Simulation summary

compound & system & functional & number of boron vacancies remaining & number of nitrogen vacancies remaining & total number of atoms left in interstitial, off-lattice or antisite positions & number of same-species replacements & final displacement of the primary knock-on atom [Å] \\
\hline
boron nitride (BN) & primary knock-on boron atom, hexagonal BN structure, atom with 3 N neighbours, 192 atoms at 0 K, lattice from r2SCAN+rVV10, recoil direction [-1 0.31 0.69 0.57] (47° from a bond), passing 0.8 Å from the N atom 4.0 Å along the path, one run with a 42.8 eV recoil & r2SCAN molecular dynamics & 1 & 1 & 3 & 0.00 & 2.9 \\